When a vacuum-separated HfO<sub>2</sub> (010) slab containing 6 cation planes and constructed from the non-centrosymmetric orthorhombic structure (space group Pca2_1) (polar axis c, with 2 × (O added as a peroxide) on each face per 26 Å² cell) is calculated with r2SCAN+rVV10 (remark: not checked against measurements), the effective CN in cation plane 1, counted from the surface of higher vacuum energy is 6.5, the effective CN in cation plane 2, counted from the surface of higher vacuum energy is 6.7, the effective CN in cation plane 3, counted from the surface of higher vacuum energy is 6.8, the effective CN in cation plane 4, counted from the surface of higher vacuum energy is 6.8, the effective CN in cation plane 5, counted from the surface of higher vacuum energy is 6.5 and the effective CN in cation plane 6, counted from the surface of higher vacuum energy is 7.4.

We ran r2SCAN+rVV10 on a free-standing (-111) slab of monoclinic (P21/c) Hf<sub>0.5</sub>Zr<sub>0.5</sub>O<sub>2</sub> with 5 cation layers (Hf and Zr in alternate planes, at +1.5% biaxial strain, bare) (remark: not checked against measurements) and found that its ECN of cation layer 1 from each surface, averaged over the two sides is 5.7, its ECN of cation layer 2 from each surface, averaged over the two sides is 6.7 and its ECN of cation layer 3 from each surface, averaged over the two sides is 6.7.

When a vacuum-separated ZrO<sub>2</sub> (100) slab containing 6 cation planes and constructed from the non-centrosymmetric orthorhombic structure (space group Pca2_1) (polar axis c, with 1 × (3 O replaced by 2 N) on each face per 26 Å² cell) is calculated with r2SCAN+rVV10 (remark: not checked against measurements), the effective CN in cation plane 1, counted from the surface of higher vacuum energy is 4.9, the effective CN in cation plane 2, counted from the surface of higher vacuum energy is 5.8, the effective CN in cation plane 3, counted from the surface of higher vacuum energy is 6.9, the effective CN in cation plane 4, counted from the surface of higher vacuum energy is 6.9, the effective CN in cation plane 5, counted from the surface of higher vacuum energy is 5.9 and the effective CN in cation plane 6, counted from the surface of higher vacuum energy is 4.9.